crystal  symmetry  functional  theoretical band gap [eV]
Pb4Ti2Sb2O13  Imm2, orthorhombic  HSE06  2.3
Sc4PS3  Pm-3m, cubic  r2SCAN  0.0